DFT results

Calculations on wolframite-type MnMoO4 [P2/c] (start: HSE06) with G0W0@HSE06 yield a band gap by G0W0 from HSE06 of 2.85 eV, a least direct gap within one spin by G0W0 from HSE06 of 2.98 eV, a splitting of the conduction edge between the spins by G0W0 from HSE06 of 0.00 eV and a splitting of the valence edge between the spins by G0W0 from HSE06 of 0.00 eV.